DFT results

With HSE06, we obtain for BeHgZn2S4 (#160) a calculated E_g^dir of 2.007 eV.

With PBEsol, we obtain for Ga3SbS3 (#8) (remark: doubtful: the gap is so narrow that the bands may be crossed or inverted) a calculated E_g^dir of 0.075 eV.

Calculations on ordered LuHf0.5Zr0.5NO2 (#5) with r2SCAN yield a calculated E_g^dir of 3.370 eV.

With r2SCAN, we obtain for KNbSe2 (P63/mmc) a calculated E_g^dir of 1.194 eV.

Calculations on Rb5AuI4 (#139) (ε_biax = +1% in the (001) plane) with HSE06 yield a calculated E_g^dir of 3.530 eV.

Calculations on CuPt-ordered Ga0.5Al0.5As (ε_biax = -0.75% in the (0001) plane) with GW (G0W0@HSE06) yield a calculated E_g^dir of 2.245 eV.

Calculations on BiSb3S6 (#8) with rVV10 yield a calculated E_g^dir of 0.561 eV.

In the lab, CdS (hexagonal, P63mc) shows a band gap of 2.42 eV. Calculations on CdS (#160) with vdW-DF2 yield a calculated E_g^dir of 0.959 eV.